Computed values

formula, symmetry, system, theory, Bader charge [e], shortest S-Zr distance [Å]
S2 Zr1, #164, "(10-10) slab, stepped 1T slab (15.9 Å), 3.68 × 11.71 Å supercell, the S atom 2.24 Å deep relative to the outermost atom", r2SCAN+rVV10, -1.07, 2.593